Crystal; Space group; Case; Functional; Remark; Result
cassiterite (SnO2); -; substitutional chromium on the tin site, charge +2, spin 1, about C2v symmetry, nucleus: Cr with 6 O at 1.67 to 2.26 Å, part of the defect and with the most spin; r2SCAN on HSE06 geometries; not checked against measurements; chromium-53 nuclear quadrupole coupling constant (NQCC) -39.0 MHz
baddeleyite (ZrO2); -; complex formed by substitutional nitrogen on the oxygen site and substitutional niobium on the zirconium site, charge +1, spin 1/2, on the O site with 3 Zr at a mean 2.09 Å, about C1 symmetry, nucleus: Zr with 6 O at 2.06 to 2.25 Å and 1 N at 2.19 Å, 2.19 Å from the atom with the most spin; hybrid DFT (HSE06); "not checked against measurements; this charge is never the stable one"; "quadrupole interaction constant eQV_zz/h for zirconium-91 -25.4 MHz; asymmetry parameter η 0.33"
antimony interstitial in amorphous Pd80Si20; -; relaxed from the largest voids, mean over sites; DFT (r2SCAN); "this method missed its lab check; a learned potential made the glass; single hops understate the barrier to diffusion"; energy barrier of the most facile single hop 0.87 eV
ZrSiO4; I41/amd; P on Si's site next to a vacancy of Si, charge 0, Cs symmetry, local vibrational mode: the highest of 2, mainly a stretch of O-O; DFT (r2SCAN); its lab check passed, but had no case like this; "wave number within the harmonic approximation 1229 cm⁻¹; ¹⁸O-labelled mode wavenumber in the harmonic approximation (label replacing the ¹⁶O of the defect) 1194 cm⁻¹; harmonic wavenumber ν̃ with oxygen-18 substituted for one oxygen-16 atom at a distance of 1.31 Å from the defect's oxygen 1194 cm⁻¹"
gaseous NbO2(OH); -; name: hydroxodioxoniobium; binary-encounter-Bethe (BEB) theory on G0W0 levels//ωB97X-D3(BJ); not checked against measurements; "peak value of the total electron ionisation cross-section Q_ion 10.0 Å²; E(σ_max) for electron-impact ionization 90 eV"
a-InGaZnO (In:Ga:Zn = 3:2:1); -; "O atom (bonded to 4 In; 3.22 Å from the defect) at an O vacancy holding one H (charge -1; as H on metal; the missing O was bonded to 2 In, 1 Ga and 1 Zn; nearest metals Ga at 2.1 Å, In at 2.1 Å, Zn at 2.5 Å, In at 2.5 Å and In at 3.6 Å)"; DFT (r2SCAN); "not checked against measurements; a learned potential made the glass; metals trap two of the electrons, and in HSE06 such forms are almost never as stable as charge +1; includes a lasting rearrangement of the glass; without the cell's charged background, about 0.2 eV higher per unit of positive charge; with the core hole its sign may differ"; "initial-state ΔBE(O 1s) vs. the O mean in the defect-free film -0.59 eV; initial-state ΔBE(O 1s) vs. the same atom without the defect -0.13 eV"
zinc blende Al0.75Sc0.25N co-doped with 8.33% Mg and 8.33% Zr on the cation sites; -; stress-free, one quasi-random Al28Sc12Zr4Mg4N48 cell; r2SCAN+rVV10; -; "average QTAIM atomic charge of Al 2.48 e; average QTAIM atomic charge of Sc 1.86 e; average QTAIM atomic charge of Mg 1.69 e; average QTAIM atomic charge of Zr 2.25 e; average QTAIM atomic charge of N -2.24 e"
T-phase (P42/nmc) Hf0.5Zr0.5O2 (101) film with 6 layers of metal ions and vacuum on both sides; -; indexed on a 3.6 × 3.6 × 5.2 Å cell, Hf and Zr in alternate planes, with 2 H2O taken up on each face, doped with 2 N for O and 1 O vacancy per 45 Å² cell, dopants in the outermost cation layer at the face with the higher vacuum level before doping; one-shot HSE06 on r2SCAN+rVV10 orbitals and geometries; not checked against measurements; N solution energy E_sol (NH3 as source, H2O as by-product) 1.147 eV per N